Calculations on CaScGa (P4/nmm) with LDA (VWN) yield a density of states N(E) averaged over approximately EF ± 0.2 eV of 0.724 states/eV per atom.
Calculations on Ta2MnRu intermetallic (Fm-3m) with r²SCAN+SOC yield a density of states N(E) averaged over approximately EF ± 0.2 eV of 0.739 states/eV per atom.
Calculations on the niobium molybdenum silicide NbMoSi4 (C2/m) with MS0 yield a density of states N(E) averaged over approximately EF ± 0.2 eV of 0.271 states/eV per atom.
With DFT (PBEsol), we obtain for YCuInAl4 intermetallic (P4/mmm) a density of states N(E) averaged over approximately EF ± 0.2 eV of 0.382 states/eV per atom, a G_Hill of 30.41 GPa, an E_Hill of 81.05 GPa, a C11 of 140.1 GPa, a C12 of 46.60 GPa and a C13 of 55.22 GPa.
With DFT (PBEsol), we obtain for Ti5C2N3 (P-6m2) a density of states N(E) averaged over approximately EF ± 0.2 eV of 0.814 states/eV per atom.
Calculations on CuGeAsTe (R3m) with DFT (PBEsol) yield a density of states N(E) averaged over approximately EF ± 0.2 eV of 0.288 states/eV per atom, a mean carrier speed at the Fermi energy of 4.589 10⁵ m/s, a G_Hill of 18.92 GPa, an E_Hill of 51.68 GPa, a C11 of 86.15 GPa and a C12 of 60.95 GPa.
Calculations on InGa3P2Bi2 (P-4m2) with DFT-LDA yield a density of states N(E) averaged over approximately EF ± 0.2 eV of 0.137 states/eV per atom.
With HSE06 hybrid DFT, we obtain for the barium iron oxide BaFeO3 (Pm-3m) (-0.75% equibiaxial strain in (001)) a density of states N(E) averaged over approximately EF ± 0.2 eV of 0.089 states/eV per atom, a spin polarization near the Fermi level of 100 %, a largest on-site spin moment of 3.705 Bohr magnetons, an E(ε) − E(0) of 1.188 meV/atom and a mean in-plane stress σ∥ (positive = tensile) of -2.066 GPa.
With HSE03, we obtain for rock-salt TiC (Fm-3m) (+1.5% uniaxial strain along [001]) a density of states N(E) averaged over approximately EF ± 0.2 eV of 0.105 states/eV per atom, an E(ε) − E(0) of 3.237 meV/atom and a uniaxial stress σ (positive in tension) of 6.901 GPa.
Calculations on SnHg3STe3 (Pmm2) with N12 yield a density of states N(E) averaged over approximately EF ± 0.2 eV of 0.298 states/eV per atom.
With DFT-LDA, we obtain for D022 ZrAl3 (I4/mmm) a density of states N(E) averaged over approximately EF ± 0.2 eV of 0.351 states/eV per atom and a mean carrier speed at the Fermi energy of 5.830 10⁵ m/s.
With HSE12, we obtain for LaYBi2 intermetallic (R-3m) (+1% equibiaxial strain in (10-10)) a density of states N(E) averaged over approximately EF ± 0.2 eV of 0.079 states/eV per atom, an E(ε) − E(0) of 2.110 meV/atom and a mean in-plane stress σ∥ (positive = tensile) of 0.984 GPa.
Calculations on Ti3ZnCo2 intermetallic (P4/mmm) with DFT (PBEsol) yield a density of states N(E) averaged over approximately EF ± 0.2 eV of 1.006 states/eV per atom, a G_Hill of 49.53 GPa, an E_Hill of 135.2 GPa, a C11 of 217.3 GPa, a C12 of 146.2 GPa and a C13 of 143.4 GPa.
Calculations on the gold chromium oxide Au2CrO2 (P-3m1) (-1% equibiaxial strain in (0001)) with HSE06 hybrid DFT (remark: doubtful) yield a density of states N(E) averaged over approximately EF ± 0.2 eV of 0.241 states/eV per atom.
With HSE06 hybrid DFT, we obtain for the titanium rhodium platinum germanide Ti2RhPtGe2 (P-6m2) a density of states N(E) averaged over approximately EF ± 0.2 eV of 0.445 states/eV per atom, a G_Hill of 57.31 GPa, an E_Hill of 156.1 GPa, a C11 of 340.5 GPa, a C12 of 165.4 GPa and a C13 of 126.3 GPa.
With PBEsol+D3(BJ), we obtain for BaAg2As2 (I4/mmm) (on the lattice of BaAg2Si2) a density of states N(E) averaged over approximately EF ± 0.2 eV of 0.348 states/eV per atom.